## CsCl-type SrCd
r2SCAN results
density: 5.04 g/cc
formation energy with respect to competing phases: -30 meV per atom
atomisation energy per atom: 1.78 eV atom⁻¹
total density of states (TDOS) at E$_F$: 0.68 per eV per atom

## Mg$_4$NiGeH$_4$ (P$\bar{4}$2m, #111)
r²SCAN+rVV10 results
density: 2.94 g/cc
formation energy with respect to competing phases: 43 meV per atom
atomisation energy per atom: 2.83 eV atom⁻¹
total density of states (TDOS) at E$_F$: 0.03 per eV per atom

## double perovskite NaLa$_2$TaO$_6$
r2SCAN results
density: 6.91 g/cc
formation energy with respect to competing phases: -5 meV per atom
atomisation energy per atom: 6.75 eV atom⁻¹

## (NH$_4$)$_2$Te (Fm$\bar{3}$m, #225)
r²SCAN+D4 results
density: 1.88 g/cc
formation energy with respect to competing phases: -45 meV per atom

## LaAu$_2$Si$_2$ (I4/mmm, #139)
r2SCAN results
density: 9.72 g/cc
formation energy with respect to competing phases: 113 meV per atom
atomisation energy per atom: 4.59 eV atom⁻¹
total density of states (TDOS) at E$_F$: 0.39 per eV per atom

## Rh3Pb3Sn4 (Im-3m)
r2SCAN results
density: 10.55 g/cc
atomisation energy per atom: 4.05 eV atom⁻¹
total density of states (TDOS) at E$_F$: 0.428 per eV per atom

## Li2IrPt (P-6m2)
r²SCAN+rVV10 results
density: 12.57 g/cc
formation energy with respect to competing phases: 16 meV per atom
atomisation energy per atom: 4.63 eV atom⁻¹
total density of states (TDOS) at E$_F$: 0.50 per eV per atom

## BiThSe (P4/nmm)
r²SCAN+rVV10 results
density: 10.32 g/cc
formation energy with respect to competing phases: 63 meV per atom
atomisation energy per atom: 5.17 eV atom⁻¹
total density of states (TDOS) at E$_F$: 0.44 per eV per atom

## SiHBr (C2/m)
r²SCAN+rVV10 results
density: 2.80 g/cc
formation energy with respect to competing phases: 49 meV per atom
atomisation energy per atom: 3.21 eV atom⁻¹

## AuLi3Te2 (Ibam, No. 72)
r²SCAN+rVV10 results
density: 5.47 g/cc
formation energy with respect to competing phases: 50 meV per atom
atomisation energy per atom: 3.13 eV atom⁻¹

## RbZnSF (P6$_3$mc, #186)
r2SCAN results
density: 3.82 g/cc
formation energy with respect to competing phases: 38 meV per atom
atomisation energy per atom: 3.40 eV atom⁻¹

## YIrP (I41md)
r2SCAN results
density: 9.26 g/cc
total density of states (TDOS) at E$_F$: 0.45 per eV per atom

## Tl$_3$OCl (Pm$\bar{3}$m, #221)
HSE06 results
density: 7.50 g/cc
formation energy with respect to competing phases: 304 meV per atom

## beta-lead(II) oxide
r2SCAN results
density: 9.04 g/cc
formation energy with respect to competing phases: 11 meV per atom
atomisation energy per atom: 4.07 eV atom⁻¹
measured: density 9640 kg/m³ (yellow, 298 K), cohesive energy 3.4134 eV per atom (yellow, 0 K)

## Sc$_2$TiN$_3$ (P$\bar{3}$m1, #164)
PBEsol results
density: 4.78 g/cc
total density of states (TDOS) at E$_F$: 0.21 per eV per atom

## RbNa$_2$O(OH) (I4mm, #107)
r2SCAN results
density: 3.22 g/cc
formation energy with respect to competing phases: 26 meV per atom

## Te$_2$SeO$_7$ (Pnma, #62)
r²SCAN+D4 results
density: 4.88 g/cc
formation energy with respect to competing phases: 55 meV per atom
measured: Te2SeO7 (Pmn21): density 4.85 g/cm³ (X-ray diffraction)

## Li$_7$Ge$_2$ (P$\bar{3}$m1, #164)
PBEsol results
density: 2.42 g/cc
total density of states (TDOS) at E$_F$: 0.23 per eV per atom
measured: Li7Ge2 (Cmmm): density 2.25 g/cm³

## YScB4 (P6/mmm)
r2SCAN results
density: 4.43 g/cc
formation energy with respect to competing phases: 14 meV per atom
atomisation energy per atom: 6.24 eV atom⁻¹
total density of states (TDOS) at E$_F$: 0.29 per eV per atom

## ZrHCl (R-3m)
PBE results
density: 4.15 g/cc
formation energy with respect to competing phases: 44 meV per atom
atomisation energy per atom: 4.40 eV atom⁻¹
total density of states (TDOS) at E$_F$: 0.32 per eV per atom

## Ca$_2$PdIn (P4/mmm, #123)
r2SCAN results
density: 5.04 g/cc
atomisation energy per atom: 3.26 eV atom⁻¹
total density of states (TDOS) at E$_F$: 0.446 per eV per atom

## ordered Sc$_{0.4}$Ga$_{0.6}$N (P3m1, #156)
r2SCAN results
density: 5.27 g/cc
formation energy with respect to competing phases: 123 meV per atom
atomisation energy per atom: 5.19 eV atom⁻¹

## LiAgTe (Pnma, #62)
r2SCAN results
density: 5.51 g/cc
formation energy with respect to competing phases: 72 meV per atom
atomisation energy per atom: 2.82 eV atom⁻¹

## Ba$_4$Pb$_3$O$_{10}$ (Cmce, #64)
r2SCAN results
density: 7.83 g/cc
formation energy with respect to competing phases: 0 meV per atom
atomisation energy per atom: 4.69 eV atom⁻¹